First-principles data

Within r2SCAN+U, copper molybdenum oxide (Cu2MoO4) in P2/c (temperature: 300) is found to have a r²SCAN+U Boltzmann transport lattice thermal conductivity κ_lat along [001] at 300 K of 2.39 W/(m K).

Within r2SCAN+U, lithium copper oxide (LiCuO2) in C2/m (temperature: 300) is found to have a r²SCAN+U Boltzmann transport lattice thermal conductivity κ_lat along [001] at 300 K of 6.22 W/(m K).

Within r2SCAN+U, RbNi2CoO6 in C2/m (temperature: 300) is found to have a r²SCAN+U Boltzmann transport lattice thermal conductivity κ_lat along [001] at 300 K of 5.76 W/(m K).

Experiment gives V2O5 (Pmmn) a thermal conductivity of 4.4 W/(m K) (298 K). Within r2SCAN+U+rVV10, V2O5 (vanadium(V) oxide) in C2/m (temperature: 300) is found to have a r²SCAN+U Boltzmann transport lattice thermal conductivity κ_lat along [001] at 300 K of 1.34 W/(m K).

Within r2SCAN+U, rubidium thallium copper oxide (RbTlCu2O2) in P-4m2 (temperature: 300) is found to have a r²SCAN+U Boltzmann transport lattice thermal conductivity κ_lat along [001] at 300 K of 0.77 W/(m K).

Within r2SCAN+U, delafossite CuCoO2 in R-3m (temperature: 300) is found to have a r²SCAN+U Boltzmann transport lattice thermal conductivity κ_lat along [001] at 300 K of 114.23 W/(m K).

NiO2 in Pnma (temperature: 300) was studied in r2SCAN+U, where its r²SCAN+U Boltzmann transport lattice thermal conductivity κ_lat along [001] at 300 K equals 143.86 W/(m K).

Within r2SCAN+U, Ca3WO6 in P21/c (temperature: 300) is found to have a r²SCAN+U Boltzmann transport lattice thermal conductivity κ_lat along [001] at 300 K of 2.73 W/(m K).

cobalt aluminum oxide (CoAl3O6) in R3 (temperature: 300, grain: 20) was studied in r2SCAN+U, where its r²SCAN+U Boltzmann transport lattice thermal conductivity κ_lat along [001] at 300 K equals 37.45 W/(m K).

lithium nickel aluminum oxide (LiNi3AlO8) in R-3m (temperature: 300) was studied in r2SCAN+U, where its r²SCAN+U Boltzmann transport lattice thermal conductivity κ_lat along [001] at 300 K equals 28.87 W/(m K) and its enhancement of lattice thermal conductivity by isotopic purification at 300 K (r2SCAN+U) equals 2.7 %.

Within r2SCAN+U, Rb5Cu5O8(O2)2 in C2/m (temperature: 300) is found to have a r²SCAN+U Boltzmann transport lattice thermal conductivity κ_lat along [001] at 300 K of 0.71 W/(m K).

Within r2SCAN+U, barium platinum titanium oxide (Ba2PtTiO6) in Fm-3m (temperature: 300) is found to have a r²SCAN+U Boltzmann transport lattice thermal conductivity κ_lat along [001] at 300 K of 7.34 W/(m K).

Within r2SCAN+U, Ba3WO6 in P21/c (temperature: 300) is found to have a r²SCAN+U Boltzmann transport lattice thermal conductivity κ_lat along [001] at 300 K of 0.73 W/(m K).

copper beryllium aluminum oxide (CuBe3AlO5) in R3m (temperature: 300, grain: 20) was studied in r2SCAN+U, where its r²SCAN+U Boltzmann transport lattice thermal conductivity κ_lat along [001] at 300 K equals 34.07 W/(m K).

Rb3CuO2 in P21/c (temperature: 300) was studied in r2SCAN+U, where its r²SCAN+U Boltzmann transport lattice thermal conductivity κ_lat along [001] at 300 K equals 0.73 W/(m K).

Within r2SCAN+U, platinum titanium oxide (Pt2TiO6) in P42/mnm (temperature: 300) is found to have a r²SCAN+U Boltzmann transport lattice thermal conductivity κ_lat along [001] at 300 K of 36.24 W/(m K).